First-principles data

At the r2SCAN meta-GGA level, monoclinic Mg₂Pd₃ in C2/m shows a permittivity at 633 nm (ε1) of -9.7 and a permittivity at 633 nm (ε2) of 18.
According to r2SCAN meta-GGA, hexagonal LaIr₆Sn₄ in P6̄m2 has a mean interband ε2 from 800 to 2500 nm of 30.
At the r2SCAN meta-GGA level, tetragonal UAuSb₂ in P4/nmm shows a nearest neighbours (Au–Sb) of 2.88 Å, a nearest neighbours (Sb–Sb) of 3.12 Å and a nearest neighbours (U–Sb) of 3.21 Å.
According to r2SCAN meta-GGA, tetragonal Zr₄CuAu in P4/mmm has a shear modulus of 46.9 GPa, a Young's modulus of 124 GPa, a Poisson ratio of 0.33, a density of 8.55 g/cm³, a hydrostatic bulk modulus of 120 GPa and a universal anisotropy index of 0.82.
At the r2SCAN meta-GGA level, orthorhombic Ta₅Ru₃ in Cmmm shows an interband ε2 (3 eV) of 24 and an interband ε2 (5 eV) of 14.
At the r2SCAN meta-GGA level, ScCuP2 in Fmm2 shows a unscreened plasma energy of free electrons of 3.41 eV, a least unscreened plasma energy over polarisations of 1.68 eV, a lowest plasmon of 18.59 eV, a sunlight absorbed by an opaque piece of 49 %, a daylight through a 10 nm film of 21 % and a width of hyperbolic range of 0.19 eV.
At the r²SCAN+rVV10 level, orthorhombic PbEr₂Se₄ in Pnma shows a mean Bader charge (Pb) of 1.06 e, a mean Bader charge (Er) of 1.90 e and a mean Bader charge (Se) of -1.21 e.
At the r2SCAN meta-GGA level, monoclinic Cu₂Au₂In in C2/m shows a states at Fermi level with spin-orbit coupling of 0.30 per eV per atom.
According to r2SCAN meta-GGA, tetragonal LaY₂MgN in P4/mmm has an absorption of a small sphere in water (400 to 700 nm) of 22 μm²/μm³ and an absorption of a small sphere in water (700 to 1350 nm) of 7.5 μm²/μm³.
According to HSE06 hybrid DFT, triclinic BiAuBr₆ in P1̄ has a calculated least direct gap of 2.19 eV, a calculated band gap with spin-orbit coupling of 2.02 eV and a calculated least direct gap with spin-orbit coupling of 2.12 eV.
Experiment gives Ni0.3333TiS2 (alloy) a band gap of 0 eV (a metal, no gap). According to HSE06 hybrid DFT, trigonal NiTi₃S₆ in P3̄1c has a calculated band gap of 0.00 eV.
At the r2SCAN meta-GGA level, cubic NiGaSi in F4̄3m shows a formation energy of -0.35 eV per atom.
At the r2SCAN meta-GGA level, orthorhombic Ti₃MoGa₄ in Pmn2₁ shows an electrons per atom (filled shells, Ti 3d) of 2.9, a band centre from the Fermi level (filled shells, Ti 3d) of -1.60 eV, an electrons per atom (filled shells, Mo 4d) of 5.4, a band centre from the Fermi level (filled shells, Mo 4d) of -2.19 eV, an electrons per atom (filled shells, Ga 4s) of 1.1 and a band centre from the Fermi level (filled shells, Ga 4s) of -7.02 eV.
At the r²SCAN+U level, tetragonal Sr₂CoO₂Cl₂ in I4/mmm shows a distance to the next valence band of its spin of 0.38 eV.
At the r2SCAN meta-GGA level, tetragonal LiThF₅ in I4₁/a shows a field gradient Vzz (Li) of -0.088 ×10²¹ V/m², a field gradient's asymmetry (Li) of 0.42, a quadrupole coupling size (Li) of 0.086 MHz, a highest NQR line (Li) of 0.044 MHz, a field gradient Vzz (Th) of -21.3 ×10²¹ V/m² and a field gradient's asymmetry (Th) of 0.84.
According to r2SCAN meta-GGA, monoclinic SrCo₃P₂ in C2/m (remark: metallic, and in good metals electrons carry most of the heat) has a bulk over shear modulus of 1.43, a longitudinal sound speed of 5.40 km/s, a transverse sound speed of 3.25 km/s, a mean sound speed of 3.59 km/s, a Debye temperature of 433 K and a minimum lattice thermal conductivity of 1.1 W/(m K).